According to r2SCAN+rVV10, Sr3Pt3Bi4 [I-43d] has a formation energy of -0.72 eV/atom.
According to r2SCAN+rVV10, RhTa2Te6 [C2/m] has a unscreened plasma energy of free electrons of 2.90 eV, a least unscreened plasma energy over polarisations of 1.77 eV, a lowest plasmon of 18.62 eV, a sunlight absorbed by an opaque piece of 54 %, a daylight through a 10 nm film of 40 % and a width of hyperbolic range of 0.00 eV.
According to r²SCAN, Ga2Ir2CoCrTi2 [P-4m2] has a plasma frequency of 1.00 eV, a rms Fermi velocity of 1.91 ×10⁵ m/s, a resistivity times mean free path of 102 ×10⁻¹⁶ Ω m², a lowest plasma frequency of 0.96 eV, a highest plasma frequency of 1.07 eV and a resistivity times mean free path along best axis of 97.9 ×10⁻¹⁶ Ω m².
According to r²SCAN, CuNa5O2Te [P4/mmm] has an electron effective mass of 1.00 m_e.